Simulation summary

crystal; space group; method; heat of formation [eV/atom]
Cr3KS3Se2; C2/m, monoclinic; r²SCAN; -1.1
Fe4HfZr; F-43m, cubic; GGA-PBE; -0.3
ReB; Cmcm; GGA-PBE; -0.1
Cl5Li3Mn; P2/m, monoclinic; r2SCAN+U; -1.9